Simulation summary

Formula & Space group & Functional & Atomic volume [A^3/atom] \\
\hline
Ni$_3$IrSiGe & P$\bar{6}$m2, No. 187 & PET-OMat-S (machine-learned potential) & 12 \\
Ca4S3 & R-3m & DFT (r2SCAN) & 26 \\
SnSiGe$_2$ & Pmc2$_1$, No. 26 & DFT (r2SCAN) & 25 \\
Mo$_2$W$_3$Ta$_3$ & Immm, No. 71 & hybrid DFT (HSE06) & 16 \\